DFT results

## CuAl5 (P-6m2)
GAM results
density of states N(E) averaged over approximately EF ± 0.4 eV: 0.395 states/eV per atom

## NbF4 (niobium tetrafluoride) (I4/mmm), isolated sheet, 2 ML
rVV10 results
cleavage energy: 0.4 J m⁻²

## Al6Ag2As3PTe4 (Fmm2)
HSE06 results
average distance d_avg from P to the 4 nearest atoms: 2.417 angstrom

## RhMo (P4/mmm), (110) slab, t_film = 11.5 Å
MS0 results
E_vac − EF: 4.5 eV